Simulation summary

- Tc₂HgSrO₈ (P-3m1): HSE06 calculated Eg (direct) 2.37 eV, calculated energy gap including spin-orbit interaction 2.38 eV, calculated smallest direct gap including spin–orbit coupling (SOC) 2.38 eV
- PtNa₂Cl₂F₄ (C2/m): r2SCAN distance to the convex hull 46 meV/atom, cohesive energy 3.48 eV/atom, calculated density 3.58 g/cm^3, formation energy per atom including spin-orbit coupling -1.946 eV/atom